Crystal	Method	Remark	Reaction threshold energy from thermochemistry at 0 K [eV]
the gas-phase dissociative ionization e⁻ + SiH3(NCO) → SiH3⁺ + NCO + 2 e⁻	CCSD(T)//ωB97X-D3(BJ)	not checked against measurements	13.05
the gas-phase dissociative electron attachment e⁻ + RhF(CO)3 → RhF(CO)2⁻ + CO	PBE0-D3(BJ)//ωB97X-D3(BJ)	not checked against measurements	-0.69
gas-phase electron-impact dissociative ionization MoH2 + e⁻ → H⁺ + MoH + 2e⁻	ωB97M-V//ωB97X-D3(BJ)	not checked against measurements	15.89
the gas-phase dissociative ionization e⁻ + SnF3(OH) → SnF2(OH) + F⁺ + 2 e⁻	CCSD(T)//ωB97X-D3(BJ)	not checked against measurements	22.08
gas-phase dissociative electron attachment e⁻ + GeMe2Cl2 → GeMe2Cl⁻ + Cl	r2SCAN-D4//ωB97X-D3(BJ)	not checked against measurements	2.30
reaction HfHF2(g) + e⁻ → HfF2⁺(g) + H⁻(g) + e⁻	ωB97M-V//ωB97X-D3(BJ)	not checked against measurements	9.91
gas-phase dissociative electron attachment e⁻ + In(vinyl) → In + C2H3⁻	r2SCAN-D4//ωB97X-D3(BJ)	not checked against measurements	1.92
gas-phase electron-impact dissociative ionization SiHFBr2 + e⁻ → F⁺ + SiHBr2 + 2e⁻	PBE0-D3(BJ)//ωB97X-D3(BJ)	not checked against measurements	23.66